InAu2AsS4 [P1, triclinic] by r2SCAN → bulk modulus K 17 GPa
LaCoH6 [R-3m, rhombohedral], -1.5% biaxial (0001) strain at constant perpendicular cell length by HSE06+BSE (remark: doubtful) → electron–hole binding energy of the lowest direct excitonic state 0.625 eV, BSE refractive index at 589 nm 2.760
Hf2MoPt [Fm-3m, cubic] by LAK → E_f -0.69 eV per atom
chalcopyrite AuInTe2 by PET-OMat-S (machine-learned potential) → elastic modulus C44 21.66 GPa, VRH Poisson's ratio 0.339, longitudinal sound velocity vl (polycrystalline) 3.029 km s⁻¹, polycrystalline shear wave velocity 1.496 km s⁻¹, ΘD (elastic) 153.6 K